DFT results

rev-vdW-DF2 gives the Mo<sub>3</sub>Si(110) slab with one Ir atom substituted at the Mo site 4.1 Å below its Si-terminated surface (remark: this method missed its lab check on pure metals) a substitution energy of Ir for Mo relative to bulk Ir and bulk Mo of 0.73 eV. DD-PBE0 on HSE06 geometries predicts that Cd on Ga's site next to interstitial Ga in wurtzite GaN (space group P63mc) (charge +1, spin 1/2, about Cs symmetry) (remark: this charge is never the stable one) has a total cadmium spin population of 0.02 electrons, a total gallium spin population of 0.41 electrons and a total nitrogen spin population of 0.57 electrons.